compound; symmetry; system; method; remark; electronic DOS in a window of about ±0.2 eV centered on the Fermi energy [states/eV per atom]
orthorhombic BaZnSn2; Cmcm; (0 0 1) facet, 7.1 Å thick layer; r²SCAN; doubtful; 0.505
Ba2Mg2Ga; C2/c; -; HISS; -; 0.493